With HSE06, we obtain for Cl on O's site in monoclinic ZrO2 (P21/c) (charge 0, spin 1/2, on the O site with 3 Zr at a mean 2.09 Å, about C1 symmetry, nucleus: Zr with 7 O at 2.06 to 2.30 Å, 3.3 Å from the atom with the most spin) (remark: not checked against measurements) a quadrupolar coupling constant of ⁹¹Zr of -20.8 MHz and an EFG asymmetry parameter η of 0.41.